DFT results

We ran PBEsol ΔSCF on r2SCAN+rVV10 geometries on an N atom (in C6H18HfN3; bonded to 2 C and Hf, and to Hf of the surface; one of 2 alike) of the adsorbed product of the step Hf(NMe2)4 → Hf(NMe2)3* + NMe2* on bare m-HfO₂(1̄11) surface (coverage 0.76 per nm²) (remark: not checked against measurements; the product may have lower forms) and found that its N 1s BE shift from N attached to 2 C and one Hf in TDMAHf vapor is 0.30 eV. We ran PBEsol ΔSCF on HSE06 geometries on an N atom (bonded to 4 Ga at 1.90 to 2.05 Å; 5.2 Å from the defect's centre; 0.8 Å into the GaN from the interface at the N face (000-1) of GaN) at an N vacancy (charge +1; 5.9 Å into the GaN from the interface at the N face (000-1) of GaN) in a stack of SiO₂/GaN (polar faces) (remark: atoms' shifts narrowly missed their lab check; one small model of the interface) and found that its EB(N 1s, with defect) − EB(N 1s, same atom without defect) is 0.31 eV, its initial-state component of the N 1s CLS vs. the same atom in the defect-free cell is 0.34 eV and its final-state (screening) contribution to the N 1s binding energy shift relative to the same atom in the defect-free structure is -0.03 eV. When an N atom (in F5H5HfN3W; bonded to W and Hf; accepting an H bond from N) of the adsorbed product of the step Hf-N-H* + WF6 → Hf-N-WF5* + HF (earlier: HfCl4 binds at N-H and loses Cl as HCl, then NH3 replaces the grafted group's Cl with NH2, releasing HCl (three times)) on β-Si₃N₄(0001) (6.0 NH₂/nm², 6.0 NH/nm²) (coverage 0.67 per nm²) is calculated with PBEsol ΔSCF on r2SCAN+rVV10 geometries (remark: not checked against measurements; the product may have lower forms), the N 1s chemical shift referenced to the nitrogen atom bonded to 3 H in the free NH₃ molecule is -4.93 eV. When an N atom (bonded to 2 C and Zr) of intact adsorbed Zr(NMe2)4 on hydroxyl-terminated α-Al₂O₃(0001) at a bridging OH coverage of 15.3 nm⁻² (coverage 0.73 per nm²) is calculated with r2SCAN ΔSCF on r2SCAN+rVV10 geometries (remark: not checked against measurements), the N 1s BE shift vs. N bonded to 2 C and Zr in TDMAZ vapor is -1.35 eV, the initial-state N 1s binding-energy shift vs. N bound to 2 C and Zr in Zr(NMe2)4(g) is -0.62 eV and the final-state (screening) part of the N 1s shift (relative to N bonded to 2 C and Zr in gaseous Zr(NMe2)4) is -0.73 eV. When Sn on Al's site in wurtzite AlN (P63mc) (charge +1, atom: N with 3 Al at 1.90 to 1.91 Å and 1 Sn at 2.03 Å, 2.0 Å from the defect) is calculated with PBEsol ΔSCF on r2SCAN geometries (remark: such values missed their lab check), the N 1s core-level binding energy shift from the defect-free crystal is 0.96 eV. When an N atom (bonded to 2 H and C, and to Cu of the surface) of intact adsorbed aniline on pristine Cu(111) (coverage 1.14 per nm²) is calculated with RPBE ΔSCF on r2SCAN+rVV10 geometries (remark: not checked against measurements), the core-level N 1s binding-energy shift (relative to N bonded to 2 H and C in gaseous aniline, after adding the adsorbate-free surface's work function) is -0.39 eV. We ran r2SCAN ΔSCF on Al_B in h-boron nitride (P6₃/mmc, No. 194) (at the measured lattice, charge 0, atom: N with 2 B at 1.41 Å and 1 Al at 1.75 Å, 1.7 Å from the defect) (remark: such values missed their lab check) and found that its N 1s core-level binding energy shift from the defect-free crystal is -1.28 eV, its initial-state N 1s binding-energy shift with respect to the pristine crystal is -1.27 eV and its final-state term of the N 1s CLS (referenced to the defect-free bulk) is -0.01 eV. We ran PBEsol ΔSCF on r2SCAN+rVV10 geometries on an N atom (in C16H42N4Zr; bonded to 2 C and Zr; one of 2 alike) of reacted Zr(NEt2)4 (turned into C16H42N4Zr (with H2 from the slab, on O)) on α-cristobalite SiO2(101) with 4.9 single silanols per nm² (coverage 0.61 per nm²) (remark: not checked against measurements; other products may be lower) and found that its core-level N 1s binding-energy shift (relative to N bonded to 2 C and Zr in gaseous Zr(NEt2)4) is 0.83 eV. When an N atom (bonded to 3 B at 1.44 Å; 5.1 Å into the h-BN from the interface) in a stack of h-BN on monolayer WSe2 is calculated with r2SCAN ΔSCF on HSE06+D3(BJ) geometries (remark: atoms' shifts narrowly missed their lab check; one small model of the interface), the core-level N 1s binding-energy shift (relative to the mean line inside the h-BN) is 0.00 eV. When an N atom (bonded to 2 C and Sn; one of 2 alike) of intact adsorbed Sn(NMe2)4 on pristine Mo(110) (coverage 0.89 per nm²) is calculated with r2SCAN ΔSCF on r2SCAN+rVV10 geometries (remark: not checked against measurements; at best metastable, as a reacted form is lower), the N 1s core-electron binding energy shift (ΔCEBE) relative to N attached to 2 C and one Sn in gaseous TDMASn, corrected by adding the work function of the surface without adsorbates is -1.10 eV, the initial-state ΔBE of N 1s (reference: N bonded to 2 C and Sn in Sn(NMe2)4 vapor, work function of the adsorbate-free surface added) is 0.69 eV and the final-state (screening) part of the N 1s shift (relative to N bonded to 2 C and Sn in gaseous Sn(NMe2)4, after adding the adsorbate-free surface's work function) is -1.79 eV. When an N atom (in C2H7NSi; bonded to 2 C and Si, and to Al of the surface) of reacted SiH3(NMe2) (split into C2H7NSi (on Al and Ru) and 2 × H (on Ru)) on clean RuAl(110) slab (coverage 1.00 per nm²) is calculated with RPBE ΔSCF on r2SCAN+rVV10 geometries (remark: not checked against measurements; other products may be lower), the core-level N 1s binding-energy shift (relative to N bonded to 2 C and Si in gaseous SiH3(NMe2), after adding the adsorbate-free surface's work function) is -1.22 eV. When the (N_As–V_Ga) defect complex in zinc blende gallium arsenide (charge -3, atom: N with 3 Ga at 1.92 Å, part of the defect) is calculated with PBEsol ΔSCF on r2SCAN geometries (remark: such values missed their lab check; one k-point can split like atoms by about 0.3 eV), the N 1s core-level shift with respect to N_As in the 0 charge state is -1.75 eV. When an N atom (bonded to 2 Si at 1.74 to 1.78 Å and 1 Ga at 1.83 Å; 3.0 Å from the defect's centre; 1.1 Å into the amorphous Si3N4 from the interface at the Ga face (0001) of GaN) at an N vacancy (charge +3; 1.4 Å into the GaN from the interface at the Ga face (0001) of GaN) in a stack of Si₃N₄/GaN (polar faces) is calculated with r2SCAN ΔSCF on HSE06 geometries (remark: atoms' shifts narrowly missed their lab check; one small model of the interface; includes this model's interface dipole), the EB(N 1s) − ⟨EB⟩(N 1s inside defect-free GaN) is 1.33 eV. When an N atom (bonded to 3 Si at 1.74 to 1.79 Å; 2.6 Å from the defect's centre; 0.3 Å into the amorphous Si4O5N2 from the interface) at an O vacancy (charge 0; 2.7 Å into the amorphous Si4O5N2 from the interface) in a stack of Si4O5N2 on Si(001) is calculated with PBEsol ΔSCF on HSE06 geometries (remark: atoms' shifts narrowly missed their lab check; one small model of the interface), the EB(N 1s, with defect) − EB(N 1s, same atom without defect) is 0.04 eV, the initial-state component of the N 1s CLS vs. the same atom in the defect-free cell is 0.21 eV and the final-state (screening) contribution to the N 1s binding energy shift relative to the same atom in the defect-free structure is -0.17 eV. We ran PBEsol ΔSCF on r2SCAN+rVV10 geometries on an N atom (bonded to 2 C, and to Ru of the surface) of intact adsorbed pyridine on bare Ru(0001) (coverage 0.99 per nm²) (remark: not checked against measurements) and found that its core-level N 1s binding-energy shift (relative to N bonded to 2 C in gaseous pyridine, after adding the adsorbate-free surface's work function) is -1.26 eV. When V_N in alpha-gallium nitride (charge +1, atom: N with 4 Ga at 1.92 to 1.98 Å, 3.2 Å from the defect) is calculated with HSE06 ΔSCF on r2SCAN geometries (remark: such values missed their lab check), the N 1s core-level binding energy shift from the defect-free crystal is 0.47 eV. We ran r2SCAN ΔSCF on HSE06 geometries on an N atom (bonded to 2 Si at 1.62 to 1.63 Å with an angle of 127°; 0.0 Å from the defect's centre; 5.1 Å into the amorphous Si3N4 from the interface) at an N dangling bond (backed by two Si) (charge -1; 5.1 Å into the amorphous Si3N4 from the interface) in a stack of SiO₂-covered Si₃N₄ (model 2) (remark: atoms' shifts narrowly missed their lab check; one small model of the interface) and found that its EB(N 1s, with defect) − EB(N 1s, same atom without defect) is -2.93 eV. We ran PBEsol ΔSCF on r2SCAN+rVV10 geometries on an N atom (in C3H8N; bonded to 2 C, and to Si of the surface) of the adsorbed product of the step Hf(NEtMe)4 → Hf(NEtMe)3* + NEtMe* on clean Si(100)-p(2×2) with buckled dimers (coverage 0.85 per nm²) (remark: not checked against measurements; the product may have lower forms) and found that its N 1s BE shift with respect to N attached to 2 C and one Hf in gas-phase tetrakis(ethylmethylamino)hafnium is 0.16 eV. When an N atom (bonded to 2 C and Hf, and to Ti of the surface; N-C 1.47 Å, N-Hf 2.16 Å, N-surface Ti 2.29 Å) of intact adsorbed HfCp(NMe2)3 on bare TiN(100) (coverage 0.86 per nm²) is calculated with RPBE ΔSCF on r2SCAN+rVV10 geometries (remark: not checked against measurements; the hole is probably overscreened in this small cell), the ΔBE(N 1s) vs. N bonded to 2 C and Hf in HfCp(NMe2)3(g) (adsorbate-free surface work function added) is -0.83 eV. We ran r2SCAN ΔSCF on r2SCAN+rVV10 geometries on an N atom (in C2H6N; bonded to 2 C, and to 2 Ir of the surface) of the adsorbed product of the step Hf(NMe2)4 → Hf(NMe2)3* + NMe2* on pristine Ir(111) (coverage 0.98 per nm²) (remark: not checked against measurements; the product may have lower forms) and found that its ΔBE(N 1s) vs. N bonded to 2 C and Hf in Hf(NMe2)4(g) after adding Φ of the adsorbate-free surface is 1.27 eV, its initial-state contribution to the N 1s core-level shift relative to N bonded to 2 C and Hf in gas-phase Hf(NMe2)4, with the work function of the adsorbate-free surface added is 4.18 eV and its final-state (screening) part of the N 1s shift (relative to N bonded to 2 C and Hf in gaseous Hf(NMe2)4, after adding the adsorbate-free surface's work function) is -2.91 eV. When an N atom (bonded to 2 C and Sn, and to Si of the surface; N-C 1.46 to 1.47 Å, N-Sn 2.46 Å, N-surface Si 1.86 Å; one of 2 alike) of intact adsorbed Sn(NMe2)4 on bare CoSi2(111), ending in a Si-Co-Si trilayer (coverage 0.91 per nm²) is calculated with PBEsol ΔSCF on r2SCAN+rVV10 geometries (remark: not checked against measurements; partly dissociated, with a bond stretched by over 18%; at best metastable, as a reacted form is lower), the N 1s core-electron binding energy shift (ΔCEBE) relative to N attached to 2 C and one Sn in gaseous TDMASn, corrected by adding the work function of the surface without adsorbates is 0.34 eV. When an N atom (in C6H15NSi; bonded to 2 C and Si) of reacted SiH3(NiPr2) (split into C6H15NSi (on Co) and 2 × H (on Co)) on bare Co(0001) (coverage 1.19 per nm²) is calculated with PBEsol ΔSCF on r2SCAN+rVV10 geometries (remark: not checked against measurements; other products may be lower; the hole is probably overscreened in this small cell), the N 1s XPS chemical shift vs. N bonded to 2 C and Si in the free SiH₃(NiPr₂) molecule, corrected by adding the work function of the surface without the adsorbate is -0.31 eV.